Calculated properties

Cu$_{2}$MoBr$_{6}$ [R-3, #148], +2.4% biaxial strain in the (0001) plane; HSEsol; maximum atom-resolved spin moment: 1.730 Bohr magnetons